With DD-PBE0 on HSE06 geometries, we obtain for vanadium at the Ge position in rutile GeO2 (space group P42/mnm) (charge -1, spin 1, about D2h symmetry, nucleus: Ge with 6 O at 1.84 to 1.92 Å, 3.44 Å from the atom with the most spin, mean of 4 alike) a quadrupole coupling eQVzz/h of ⁷³Ge of 24.5 MHz and a net spin on the atom (in its Voronoi cell) of 0.003 electrons.